marcasite-type cobalt diselenide by r²SCAN -> lattice constant a 4.883 Å, cell parameter along the b axis 5.792 Å, c-axis length 3.605 Å, mass density 7.063 g/cm³, average nearest-neighbor distance 2.386 Å, smallest interatomic separation 2.386 Å; vs measured: density 7.23 g/cm³ (hastite (marcasite type))